Calculated properties

We ran hybrid DFT (HSE06) on an iron substitutional on titanium in anatase (titanium(IV) oxide) (net spin 4 μB at charge +2 and 3 μB at charge +1) (remark: the same atoms are lower as another defect; the spin is unsure; the carrier changes its orbital on the way; from an extrapolated curve; such barriers missed their lab check, and real ones can be far lower) and found that its classical capture barrier from the configuration-coordinate curves (electron capture at charge +2) is 0.65 eV. We ran DD-r2SCAN on the silicon-fluorine pair (Si_Ga–F_i) in indium gallium zinc oxide (P2/m) (with its cations ordered, net spin 2 μB at charge +2 and 1 μB at charge +1) (remark: the same atoms are lower as another defect; the pair isn't bound at some charges; from an extrapolated curve; such barriers missed their lab check, and real ones can be far lower) and found that its classical capture barrier from the configuration-coordinate curves (electron capture at charge +2) is 0.58 eV. When C on O's site in HfO2 (Pca21) (on the O site with 4 Hf neighbours at a mean 2.18 Å, net spin 0 μB at charge +6 and 1 μB at charge +5, in a metastable form at charge +5) is calculated with DD-r2SCAN (remark: it has rearranged away from the named sites; one charge is never the lowest (negative U); an unsure charge correction; a lower structure may be missing; from an extrapolated curve; such barriers missed their lab check, and real ones can be far lower), the classical capture barrier from the configuration-coordinate curves (electron capture at charge +6) is 0.39 eV. When a manganese substitutional on aluminum in rhombohedral lanthanum aluminium oxide (R-3c) (net spin 4 μB at charge 0 and 5 μB at charge -1) is calculated with DD-r2SCAN (remark: from an extrapolated curve; such barriers missed their lab check, and real ones can be far lower), the classical capture barrier from the configuration-coordinate curves (hole capture at charge -1) is 1.20 eV.